Calculated properties

## HfTa2TiO8 (space group P2/m), at 5 GPa
HSE06 results
net magnetic moment μ: 0.17 μB/atom

## FeCo₅Pd (space group R3m, #160), ε_[112̄0] = -1.6%, uniaxial
PBEsol results
net magnetic moment μ: 1.58 μB/atom

## PtCo3Ge2 (space group P-6m2)
PBEsol results
net magnetic moment μ: 0.22 μB/atom

## Fe₆Mn₅Ni (space group Immm, #71), keeping the Fe₆Pt₅Ni lattice
PBEsol results
remark: doubtful: the run may have ended in a false, metastable or unconverged electronic or spin state
net magnetic moment μ: 2.58 μB/atom

## MnCrP₂ (space group P6₃/mmc, #194)
r²SCAN-L results
net magnetic moment μ: 0.46 μB/atom

## Y₂TiPd₆ (space group P6/mmm, #191)
HISS results
remark: doubtful
net magnetic moment μ: 0.13 μB/atom

## TmZnSn (space group P6₃/mmc, #194), keeping the TmZnAl lattice
PBEsol results
net magnetic moment μ: 0.42 μB/atom

## Fe₂Al₃ (space group P3̄m1, #164)
HSE06 results
remark: not the ground state
net magnetic moment μ: 0.92 μB/atom

## Fe2Ru9Ag (space group P4/mmm)
rMS-RPBEl results
net magnetic moment μ: 0.07 μB/atom

## YTiH₆ (space group Fm3̄m, #225)
r2SCAN results
net magnetic moment μ: 0.12 μB/atom

## GdNi2P2 (space group I4/mmm), +1.6% uniaxial strain along [100]
HSE06 results
remark: doubtful: the run may have ended in a false, metastable or unconverged electronic or spin state
net magnetic moment μ: 1.39 μB/atom

## MnGa₂SbO₈ (space group Cmmm, #65)
v2-sregTM results
net magnetic moment μ: 0.17 μB/atom

## PdPt₄Ni₃ (space group I4/mmm, #139), under biaxial strain of +1% in the (110) plane
HSE06 results
net magnetic moment μ: 0.62 μB/atom

## HfNi7 (space group P-6m2)
vdW-DF2 results
net magnetic moment μ: 0.09 μB/atom

## GdH₃ (space group P6₃/mmc, #194)
r2SCAN results
net magnetic moment μ: 1.75 μB/atom

## FeAu5 (space group Cmmm)
r2SCAN results
remark: not the ground state
net magnetic moment μ: 0.56 μB/atom